Computed values

| crystal | space group | functional | mean Bader basin volume (Sr) [Å³] | mean Bader basin volume (Rh) [Å³] | mean Bader basin volume (As) [Å³] |
|---|---|---|---|---|---|
| SrRh5As2 | Immm | r²SCAN | 17.1 | 17.5 | 15.1 |